Simulation summary

DFT (r2SCAN) gives CuBSe2 (space group C2/m) a lattice constant a of 10.08 Å, a unit-cell edge length b of 7.284 Å and a lattice parameter c of 4.069 Å.

hybrid DFT (HSE06) gives a (110)-oriented CaPd2Sb surface (space group Pnma) (thickness t = 7.8 Å) a calculated band gap of 0.00 eV.

r²SCAN+rVV10 gives a (110)-oriented Ta5Mo4Ni surface (space group P4/mmm) (thickness t = 9.0 Å) an electronic density of states near the Fermi level (within about 0.2 eV) of 0.752 states/eV per atom.

BEEF-vdW gives Co2NiCu3Al6 (space group Cm) (remark: doubtful) a maximum atom-resolved spin moment of 0.281 μ_B.

rev-vdW-DF2 gives a sheet of SnReS4 (space group Pmma) (1 layer) an E_vac − EF of 3.57 eV.

LAK predicts that Mg substituting for Ti in TiCoSi (space group P-62m) (16.7% Mg) has a reflectance (589 nm) of 55.12 %, a real part of the complex refractive index at 589 nm of 3.553, a k at 589 nm of 3.308, a real part of the complex refractive index at 193 nm of 1.990 and a k at 193 nm of 1.957.

hybrid DFT (HSE06) predicts that a (110)-oriented AgIn5 surface (space group P4/mmm) (thickness t = 4.6 Å) has an electronic density of states near the Fermi level (within about 0.2 eV) of 0.488 states/eV per atom.

DFT (LDA) predicts that MoGaO4 (space group I41md) (remark: doubtful: the moment doesn't fit the electron count, so bands are partly filled on this k-mesh) has a calculated largest energy gap near the Fermi level of 0.745 eV and a calculated energy gap between occupied and unoccupied states of 0.000 eV.

MACE-MPA-0 (machine-learned potential) predicts that a neutral Si vacancy in ZrRu2Si2 (space group I4/mmm) (25-atom supercell, elemental reference states) has a defect formation enthalpy ΔHf of 3.30 eV.

DFT (r2SCAN) gives a neutral Ba vacancy (4-fold site) in Ba3CuIn (space group C2/m) (30-atom simulation cell) a mean radial shift ⟨Δr⟩ of the defect's first neighbours (negative if inward) of 0.006 Å and a max. displacement of host atoms of 0.741 Å.

OFR2 gives neutral interstitial As in La2Ir4GeAs3 (space group P-4m2) (30-atom simulation cell) an electronic density of states near the Fermi level (within about 0.4 eV) of 0.518 states/eV per atom.

DFT (r2SCAN) gives Cr replacing Mn (site 1 of 2) in Mn2FeTaO6 (space group R3) (substituted fraction x = 1/8) a substitution energy E_sub of -0.22 eV.